Al2Ga2P3As (space group Pm), at 1.5 GPa by GLLB-SC -> electron band mass 0.31 m0
ScInN2 (space group P3m1), -2% biaxial strain in the (0001) plane by DFT-PBEsol -> lowest q = 0 optical phonon frequency ν_opt (minus sign if imaginary) 110.6 cm⁻¹, mean clamped-ion dielectric constant 6.819
Ag2Cu3InSn2 (space group Pm) by MACE-MPA-0 (machine-learned potential) -> isotropic shear modulus μ (Hill approximation) 10.81 GPa, Hill Young's modulus E_H 30.59 GPa
Ti2ZrPb3O9 (space group P4/mmm, #123) by DFT-PBE (remark: doubtful: it includes the strain energy of another functional's geometry) -> formation enthalpy -2.28 eV atom⁻¹
β-HgCu2I4, -1.2% [110] uniaxial strain by DFT-PBE -> harmonic average of the effective mass of holes over crystal directions 0.437 m0, E_strained − E_unstrained 0.488 meV/atom, uniaxial normal stress (compression negative) -0.341 GPa
Cs2Ni2Cl3I3 (space group Cm), spins ferromagnetic by DFT-PBE -> cell length a 13.66 Å, b-axis lattice constant 8.023 Å, unit-cell parameter c 6.412 Å, mass density 4.126 g/cc, mean distance to the closest neighbouring atom 2.775 Å, angle β between the conventional lattice vectors a and c 94.57 deg
Cd3SeTe2 (space group Imm2, #44) by DFT (LDA) -> lowest q = 0 optical phonon frequency ν_opt (minus sign if imaginary) 34.46 cm⁻¹
FeS2 (space group Pnnm, #58), at the lattice parameters of FeSe2 by DFT (r2SCAN) -> mean distance to the closest neighbouring atom 2.350 Å, mean S-site bond distance (CN = 4) 2.380 Å
SnCu2O4 (space group Fd-3m, #227) by hybrid DFT (HSE06) -> net spin moment 0.29 μB per atom
NiPdFeMn (space group P4mm, #99), +1.12% [100]/[001] shear strain by DFT (LDA) -> N(E) within ~0.2 eV of E_F 0.820 states/eV per atom, average band velocity magnitude at E_F 3.171 10⁵ m/s, spin polarisation near the Fermi level -46.11 %, maximum local spin moment 3.443 Bohr magnetons
NbHfN2 (space group Imma, #74) by DFT-PBEsol -> N(E) within ~0.4 eV of E_F 0.368 states/eV per atom
TaVN2 (space group Imm2), -4.5% uniaxial strain along [010] by DFT-PBEsol (remark: doubtful) -> N(E) within ~0.2 eV of E_F 0.140 states/eV per atom